Simulation summary

[PBEsol] HfSiO4 in P2_1: mean distance d_avg of the 7 nearest atoms from the Si site = 2.048 Å